compound, space group, system, theory, result
La₂PtAlSi₂, No. 44, -, PBE, DOS within ~0.2 eV of E_F 0.643 states/eV per atom
ZrTiN2, R-3m, -1% biaxial strain in the (0001) plane, PBEsol, DOS within ~0.2 eV of E_F 0.361 states/eV per atom
Hf₂CGe, No. 44, constrained to the Hf₂CSi lattice, LAK, DOS within ~0.2 eV of E_F 0.635 states/eV per atom; average band velocity magnitude at E_F 3.531 10⁵ m/s
CoPd₂Ni₃, No. 5, -1% [001] uniaxial strain, PBEsol, "DOS within ~0.2 eV of E_F 1.406 states/eV per atom; spin polarization near the Fermi level -77.90 %; maximum atom-resolved spin moment 1.916 μB; strain-induced change in total energy 0.693 meV per atom; σ (uniaxial, tension positive) -1.784 GPa"
PdCo₂, No. 12, -, PBE, DOS within ~0.2 eV of E_F 1.091 states/eV per atom; spin polarization near the Fermi level -74.32 %; maximum atom-resolved spin moment 1.825 μB
Pd3NiGe2Si2, Pm, -0.75% uniaxial strain along [100], PBE, "DOS within ~0.2 eV of E_F 0.321 states/eV per atom; strain-induced change in total energy 0.467 meV per atom; σ (uniaxial, tension positive) -1.197 GPa"
RbKAg₂, No. 225, at 2 GPa, AM05, DOS within ~0.2 eV of E_F 0.145 states/eV per atom
CoNi2Si6, I4/mmm, at 4.5 GPa, LDA (VWN), DOS within ~0.2 eV of E_F 0.143 states/eV per atom